First-principles data

compound	space group	case	theory	remark	axial ⁹¹Zr hyperfine coupling b (A∥ = a + 2b) [MHz]
monoclinic ZrO2	P21/c	Hf on Zr's site next to interstitial O, charge +1, spin 1/2, about C1 symmetry, nucleus: Zr with 8 O at 2.10 to 2.30 Å, 2.19 Å from the atom with the most spin	PBEsol on HSE06 geometries	this charge is never the stable one; the isotropic part lacks core polarization	-0.21
HZO (HfZrO4)	Pc	Ta–Sr defect pair (Ta_Hf–Sr_Hf), polar orthorhombic phase, Hf and Zr in alternate (001) planes, charge -2, spin 1/2, about C1 symmetry, nucleus: Zr with 7 O at 2.07 to 2.23 Å, 3.44 Å from the atom with the most spin	r²SCAN on HSE06 geometries	hardly checked against measurements for such a metal; the isotropic part lacks core polarization; in a test radical the isotropic part was over 25% off the all-electron value	-0.84